## Li3Mn4O7 (space group R3)
r²SCAN results
formation energy from the elements: -2.12 eV atom⁻¹

## CuFeCl6 (space group P-1)
r2SCAN+U+rVV10 results
formation energy from the elements: -0.70 eV atom⁻¹

## Cs2K3Cu7P4 (space group P-3m1)
r²SCAN results
formation energy from the elements: -0.34 eV atom⁻¹

## NiMo2O7 (space group C2)
r2SCAN+U results
formation energy from the elements: -1.77 eV atom⁻¹

## SrThAs2 (space group R-3m)
r2SCAN+rVV10 results
formation energy from the elements: -1.61 eV atom⁻¹

## LiNiGe (space group Pnma)
r²SCAN results
formation energy from the elements: -0.37 eV atom⁻¹

## GeNF (space group Iba2)
r2SCAN+rVV10 results
formation energy from the elements: -1.21 eV atom⁻¹

## Na2ZnO2 (space group Ibam)
r2SCAN+U results
formation energy from the elements: -1.57 eV atom⁻¹
experimental value: Na2ZnO2 (phase not stated): formation enthalpy = -1.63 eV/atom (298 K)

## CsCl-type ZrZn
r²SCAN results
formation energy from the elements: -0.32 eV atom⁻¹

## FeRuO4 (space group Cmmm)
r²SCAN results
formation energy from the elements: -1.33 eV atom⁻¹

## NaAgSe (space group Fddd), non-spin-polarized
r2SCAN+rVV10 results
formation energy from the elements: -0.66 eV atom⁻¹

## K2RuS2 (space group Immm)
r²SCAN results
formation energy from the elements: -0.82 eV atom⁻¹

## GdLuSc2Al4 (space group P4/mmm)
r²SCAN results
formation energy from the elements: -0.44 eV atom⁻¹

## ZrCuAs (space group P63/mmc)
r²SCAN results
formation energy from the elements: -0.71 eV atom⁻¹

## KVCl3 (space group Pnma)
r2SCAN+U+rVV10 results
formation energy from the elements: -1.89 eV atom⁻¹
experimental value: KVCl3 (phase not stated): formation enthalpy = -235.1 kcal/mol

## Li3CoNiGa3 (space group R3m)
r²SCAN results
formation energy from the elements: -0.26 eV atom⁻¹